Calculated properties

According to HSE06+D3, C2N2O (Cmce, orthorhombic) has a conduction-band effective mass of 0.92 m_e.